DFT results

compound; symmetry; method; result
RbDySe2; R-3m; the study of doping limits (r2SCAN+rVV10, against HSE06's band edges); "p-type doping limit above the valence-band top -0.45 eV; n-type doping limit below the conduction-band bottom -0.94 eV"
orthorhombic CdSnN2; -; the study of doping limits (r2SCAN, against HSE06's band edges); "p-type doping limit above the valence-band top 1.47 eV; n-type doping limit below the conduction-band bottom -2.21 eV"
Li2Mg2Si3Te3Se6; P1; the study of doping limits (r2SCAN, against HSE06's band edges); "p-type doping limit above the valence-band top 1.27 eV; n-type doping limit below the conduction-band bottom 1.18 eV; lower doping limit 1.18 eV"
RbDy2CuS4; Cmcm; the study of doping limits (r2SCAN+rVV10, against HSE06's band edges); "p-type doping limit above the valence-band top -0.44 eV; n-type doping limit below the conduction-band bottom 0.12 eV"
Sr3GeN3; R-3; the study of doping limits (r2SCAN, against HSE06's band edges); "p-type doping limit above the valence-band top -0.02 eV; n-type doping limit below the conduction-band bottom -0.41 eV"
TlCl; Cmcm; the study of doping limits (r2SCAN+rVV10, against HSE06's band edges); "p-type doping limit above the valence-band top -0.14 eV; n-type doping limit below the conduction-band bottom 0.36 eV"
OsTe2; Pa-3; the study of doping limits (r2SCAN+rVV10, against HSE06's band edges); "p-type doping limit above the valence-band top -0.05 eV; n-type doping limit below the conduction-band bottom -1.38 eV"
Hf3Sn7O20; Cmmm; the study of doping limits (r2SCAN, against HSE06's band edges); "p-type doping limit above the valence-band top 0.63 eV; n-type doping limit below the conduction-band bottom -1.04 eV"
Zn3BeS4; I-42m; the study of doping limits (r2SCAN+rVV10, against HSE06's band edges); "p-type doping limit above the valence-band top -0.26 eV; n-type doping limit below the conduction-band bottom 0.78 eV"
wurtzite BP; P6_3mc; the study of doping limits (r2SCAN+rVV10, against HSE06's band edges); "p-type doping limit above the valence-band top -1.20 eV; n-type doping limit below the conduction-band bottom -0.84 eV"
K3NaSn2O6; C2/m; the study of doping limits (r2SCAN, against HSE06's band edges); "p-type doping limit above the valence-band top 1.19 eV; n-type doping limit below the conduction-band bottom 0.40 eV"
C4H2BN; R3m; the study of doping limits (r2SCAN+rVV10, against HSE06's band edges); "p-type doping limit above the valence-band top -1.40 eV; n-type doping limit below the conduction-band bottom 0.54 eV"
Ca2CuH5; Ama2; the study of doping limits (r2SCAN+rVV10, against HSE06's band edges); "p-type doping limit above the valence-band top 0.82 eV; n-type doping limit below the conduction-band bottom 0.40 eV; lower doping limit 0.40 eV"
SrCu2SiS4; P3121; the study of doping limits (r2SCAN, against HSE06's band edges); "p-type doping limit above the valence-band top -0.09 eV; n-type doping limit below the conduction-band bottom 1.93 eV"
NaMg14GaS16; I4/mmm; the study of doping limits (r2SCAN, against HSE06's band edges); "p-type doping limit above the valence-band top 0.98 eV; n-type doping limit below the conduction-band bottom 1.24 eV; lower doping limit 0.98 eV"
Cs2NdScTe4; Pmma; the study of doping limits (r2SCAN, against HSE06's band edges); "p-type doping limit above the valence-band top -0.37 eV; n-type doping limit below the conduction-band bottom -0.32 eV"
SrBiSbO6; P312; the study of doping limits (r2SCAN, against HSE06's band edges); "p-type doping limit above the valence-band top 1.68 eV; n-type doping limit below the conduction-band bottom -0.85 eV"
InAl4N5; Cmc2_1; the study of doping limits (r2SCAN, against HSE06's band edges); "p-type doping limit above the valence-band top 0.32 eV; n-type doping limit below the conduction-band bottom -0.12 eV; higher doping limit 0.32 eV"
AgScSCl2; P2_1/m; the study of doping limits (r2SCAN+rVV10, against HSE06's band edges); "p-type doping limit above the valence-band top 0.71 eV; n-type doping limit below the conduction-band bottom 1.51 eV; lower doping limit 0.71 eV"
AlTaO4; I41md; the study of doping limits (r2SCAN, against HSE06's band edges); "p-type doping limit above the valence-band top 1.69 eV; n-type doping limit below the conduction-band bottom 0.30 eV"
calcium ferrite-type SrIn2O4; -; the study of doping limits (r2SCAN, against HSE06's band edges); "p-type doping limit above the valence-band top 0.86 eV; n-type doping limit below the conduction-band bottom -0.51 eV"
thortveitite-type In2Si2O7; -; the study of doping limits (r2SCAN, against HSE06's band edges); "p-type doping limit above the valence-band top 1.40 eV; n-type doping limit below the conduction-band bottom -0.70 eV"
Sn4B2O11; P2; the study of doping limits (r2SCAN, against HSE06's band edges); p-type doping limit above the valence-band top 1.77 eV
Mg10Sb2Te7; Imm2; the study of doping limits (r2SCAN+rVV10, against HSE06's band edges); "p-type doping limit above the valence-band top 0.88 eV; n-type doping limit below the conduction-band bottom 0.64 eV; lower doping limit 0.64 eV"